Computed values

According to r2SCAN+rVV10//rev-vdW-DF2, Co(CH2CHCH)* → Co* + CH2CHCH* on the Co(0001) surface (remark: the same calculation in rev-vdW-DF2 missed its lab check; the saddle has no imaginary mode on a rigid slab) has an ETS − EIS, with the adsorbed reactant as initial state of 0.25 eV.
At the PBEsol level, germanium-doped tetragonal-phase Hf0.25Zr0.75O2 (P42/nmc), doping level 3.12% of cation sites (relaxed lattice parameters and positions (zero stress), one Zr24Hf7GeO64 SQS, no configurational averaging) (remark: not checked against measurements) shows a shortest edge length of the pseudo-cubic unit cell of 5.060 angstrom, an intermediate pseudocubic lattice parameter of 5.060 angstrom and a longest pseudocubic lattice parameter of 5.171 angstrom.